r²SCAN gives ZnTe (F-43m) with P on 1.56% of the Te sites (2.8×10²⁰ cm⁻³) (periodic array of neutral dopants, at the undoped r2SCAN+rVV10 lattice, no spin-orbit coupling) (remark: not checked against measurements) a number of free holes per dopant of 1.
r²SCAN gives CdTe (F-43m) with Cu on 6.25% of the Cd sites (9.0×10²⁰ cm⁻³) (periodic array of neutral dopants, at the undoped r2SCAN+rVV10 lattice, no spin-orbit coupling) (remark: not checked against measurements) a number of free holes per dopant of 1.
r²SCAN predicts that AlAs:Zn (F-43m, N_Zn = 6.8×10²⁰ cm⁻³, 3.12% of Al sites) (neutral dopants arranged periodically, fixed undoped r2SCAN cell, without spin-orbit interaction) (remark: not checked against measurements) has a number of free holes per dopant of 1.
LAK on r²SCAN geometries predicts that AlSb (F-43m) with Si on 6.25% of the Sb sites (1.1×10²¹ cm⁻³) (periodic array of neutral dopants, at the undoped r2SCAN+rVV10 lattice, no spin-orbit coupling) (remark: not checked against measurements) has a number of free holes per dopant of 1.